[r2SCAN+rVV10] Br/Cu(100) with 3.9 Br atoms nm⁻² adsorbed on the originally clean surface, simulation cell with a 1.01 nm² cross-section parallel to the surface (remark: from a provisional projection): mean Br-Cu ICOHP (added Br bonded to 4 Cu) = -0.92 eV, mean Br-Cu bond order ICOBI (added Br bonded to 4 Cu) = 0.14